{"compound": "LiBa4Sb3O12", "space_group": "Im-3m", "method": "r²SCAN+rVV10", "ΔEf [eV atom⁻¹]": -2.46}